r²SCAN+rVV10//rev-vdW-DF2 predicts that CH3C adsorbed on Ru(0001) (remark: the same calculation in rev-vdW-DF2 missed its lab check) has a formation energy referenced to gas-phase CH4 and H2 of 0.89 eV.